Computed values

| Formula | System | Theory | Remark | O–C bond length to the surface [angstrom] | O–Si bond length to the surface [angstrom] | Vertical position with respect to the top non-H surface atom prior to adsorption [angstrom] |
|---|---|---|---|---|---|---|
| 4H-SiC(0001), with one H on each top Si atom | O atom (bonded to C and Si of the surface) of adsorbed atomic O, coverage 1.02 per nm² | r2SCAN+rVV10 | at best metastable, as a reacted form is lower; a bond of the surface opens | 1.48 | 1.61 | 0.6 |